hybrid DFT (HSE06) gives a substitutional nitrogen impurity at the oxygen site next to a substitutional gallium impurity at the hafnium site in HfZrO₄ (space group Pc) (polar orthorhombic phase, Hf and Zr in alternate (001) planes, charge +3, spin 1/2, on the O site with 1 Hf and 2 Zr at a mean 2.11 Å, about C1 symmetry, nucleus: Ga with 4 O at 1.84 to 1.97 Å and 1 N at 1.93 Å, part of the defect, 1.93 Å from the atom with the most spin) (remark: the isotropic part lacks core polarization) a ⁶⁹Ga A-tensor eigenvalue of least magnitude of 132 MHz, a middle principal value of A(⁶⁹Ga) by magnitude of 133 MHz and a principal value of A(⁶⁹Ga) with the greatest magnitude of 176 MHz. hybrid DFT (HSE06) gives a substitutional nitrogen impurity at the oxygen site next to a substitutional gallium impurity at the zinc site in wurtzite ZnO (charge +1, spin 1/2, about Cs symmetry, nucleus: Ga with 3 O at 1.87 to 1.88 Å and 1 N at 1.89 Å, part of the defect, 1.89 Å from the atom with the most spin) (remark: the isotropic part lacks core polarization) a ⁶⁹Ga A-tensor eigenvalue of least magnitude of -110 MHz, a middle principal value of A(⁶⁹Ga) by magnitude of -117 MHz and a principal value of A(⁶⁹Ga) with the greatest magnitude of -118 MHz. hybrid DFT (HSE06) predicts that a substitutional manganese impurity at the gallium site next to a substitutional cadmium impurity at the gallium site in α-GaN (charge 0, spin 3/2, about Cs symmetry, nucleus: Ga with 4 N at 1.94 to 1.97 Å, 3.17 Å from the atom with the most spin, mean of 2 alike) (remark: the isotropic part lacks core polarization) has a ⁶⁹Ga A-tensor eigenvalue of least magnitude of 12.2 MHz, a middle principal value of A(⁶⁹Ga) by magnitude of 12.7 MHz and a principal value of A(⁶⁹Ga) with the greatest magnitude of 14.7 MHz. hybrid DFT (HSE06) predicts that Ga on Si's site next to Ga on Si's site in α-quartz SiO2 (space group P3221) (charge -1, spin 1/2, about C1 symmetry, nucleus: Ga with 4 O at 1.78 to 1.90 Å, part of the defect, 1.9 Å from the atom with the most spin) (remark: the isotropic part lacks core polarization) has a ⁶⁹Ga A-tensor eigenvalue of least magnitude of -76.5 MHz, a middle principal value of A(⁶⁹Ga) by magnitude of -80.5 MHz and a principal value of A(⁶⁹Ga) with the greatest magnitude of -82.5 MHz.